First-principles data

LAK ΔSCF on r2SCAN geometries predicts that the nearest metal to an H on metal at an O vacancy holding two H (charge +2) in low-density amorphous InGaZnO<sub>4</sub> (5.24 g/cm³) (remark: not checked against measurements; a learned potential made the glass; some sites include a lasting rearrangement of the glass) has a Ga 2p ΔBE spread (1σ over the 6 selected sites that are Ga) of 0.13 eV.